Compound, Case, Functional, Remark, Barrier height measured from the adsorbed state [eV], Energy of the transition state with respect to the separated reactants [eV]
amorphous SiO2 with 4.1 OH per nm², "reaction O-H* + SiH3(NSi2H6) → O-SiH2(NSi2H6)* + H2, 1.45 nm² cell", rev-vdW-DF2//r²SCAN+rVV10, r2SCAN+rVV10 missed its lab check on barriers; one patch of a glass that a learned potential made; the slab has a lower form, 1.45, 0.78